CaPY2 [No. 166] by optB88-vdW → ΔH_f -0.77 eV per atom
AsGaPt2Zr2 [No. 122] by PET-OMat-S (machine-learned potential) → ΔH_f -0.99 eV per atom
MgO3Si [No. 72] by r²SCAN-L (remark: doubtful: it includes the strain energy of another functional's geometry) → ΔH_f -2.88 eV per atom [experiment: MgO3Si (Pbca): formation enthalpy -1546 kJ/mol, or -3.2037 eV/atom (298 K)]
IrMoTiW [No. 216] by TPSS → ΔH_f -0.31 eV per atom
Al4NiSc3 [No. 229] by DFT (r2SCAN) (remark: doubtful: it includes the strain energy of another functional's geometry) → ΔH_f -0.34 eV per atom
MoNNb [No. 157] by vdW-DF-cx (remark: doubtful: it includes the strain energy of another functional's geometry) → ΔH_f -0.87 eV per atom
Ag3AuV [No. 63] by DFT (r2SCAN) (remark: not the ground state; doubtful) → ΔH_f 0.18 eV per atom
MgSn2 [No. 166] by MS1 → ΔH_f -0.07 eV per atom
Co2FeRuSc2Zr2 [No. 107] by BEEF-vdW → ΔH_f -0.40 eV per atom
Co3VZn2 [No. 123] by DFT (r2SCAN) → ΔH_f -0.01 eV per atom
BaNiZn2 [No. 166] by DFT-PBEsol → ΔH_f -0.17 eV per atom
Si4TiW [No. 129] by hybrid DFT (HSE06) → ΔH_f -0.38 eV per atom
Cr3MnTa2 [No. 166] by DFT-PBEsol → ΔH_f -0.15 eV per atom
LiLaAg2P2 [P-3m1] by DFT (r2SCAN) → ΔH_f -0.82 eV per atom
ordered Al0.75In0.25Se [No. 221] by DFT-PBEsol → ΔH_f -0.40 eV per atom
CsSrP [R-3m] by DFT (LDA) (remark: doubtful: it includes the strain energy of another functional's geometry) → ΔH_f -0.50 eV per atom